formula	system	functional	d_min(C–Rh), adsorbate C to surface Rh [angstrom]	intramolecular C–H bond length of the adsorbed species [angstrom]
CH on CO/Rh(111) at a precoverage of 6.0 CO/nm²	slab cell with a surface area of 1.01 nm²	rev-vdW-DF2	1.96	1.10